Simulation summary

* N3 Sc2 Ti1 (I4/mmm): HSE computed bandgap 0.00 eV
* O3 S3 Sn4 (Cm): rev-vdW-DF2 computed bandgap 0.80 eV
* Mg1 Nb2 O5 (Cmcm), with the lattice vectors of MgTi2O5: HSE computed bandgap 1.23 eV
* Al1 Cu1 Sn1 Te4 (I-4): TASK computed bandgap 0.76 eV